formula, space group, system, method, remark, energy relative to the C2/m order with 100% unlike pairs [meV/atom]
In4Cu4Pb3Mg3, #8, "Cm ordering, 38% unlike pairs", PET-OMAD-S (machine-learned potential), -, 8.266
Sn2CdMgCs4, #8, -, PBEsol+D3(BJ), doubtful: it includes the strain energy of another functional's geometry, 0.645